Calculated properties

We ran r²SCAN with semicore states on an O atom (bonded to 2 In and 1 Ga at 1.87 to 2.15 Å) in low-density non-crystalline InGaZnO4 (mass density 5.24 g/cm³) (defect-free, quenched sample 6) (remark: such values missed their lab check; a learned potential made the glass) and found that its C_Q(¹⁷O) is 4.22 MHz.